Simulation summary

Calculations on TlGa₃O₆ (space group No. 33) (carriers: electrons) with HSE yield a smallest HSE06 direct gap between the first and second conduction bands near the band edge (up to 5 eV) of 1.95 eV.

With HSE, we obtain for PbHg₃CdZn₄Sn₃O₁₆ (space group No. 3) a smallest HSE06 direct gap between the first and second conduction bands near the band edge (up to 5 eV) of 2.55 eV.

Calculations on InGaN₂ (space group No. 33) (carriers: electrons) with HSE yield a smallest HSE06 direct gap between the first and second conduction bands near the band edge (up to 5 eV) of 2.84 eV.

With HSE, we obtain for tetragonal germanium dioxide a smallest HSE06 direct gap between the first and second conduction bands near the band edge (up to 5 eV) of 4.18 eV.